Si_Nb antisite 1.2 Å below the Si-terminated NbSi<sub>2</sub>(10-12) surface, off-site relaxation of Si by BEEF-vdW on rescaled rev-vdW-DF2 geometries (remark: the same calculation in rev-vdW-DF2 missed its lab check on pure metals) => Si_Nb defect formation energy with chemical potentials from solid Si and solid Nb 2.51 eV, impurity segregation energy, E(this site) − E(same site type 4.1 Å deep) -1.59 eV
tetragonal WSi<sub>2</sub>(112) slab with one atom of its terminating Si plane replaced by Ni by r²SCAN+rVV10 on rescaled rev-vdW-DF2 geometries (remark: the same calculation in rev-vdW-DF2 missed its lab check on pure metals; metastable, as the impurity lies lower away from the site) => energy of substituting an atom from ferromagnetic solid nickel for silicon, with the removed atom going to solid silicon 0.70 eV, impurity segregation energy, E(this site) − E(same site type 4.4 Å deep) -0.86 eV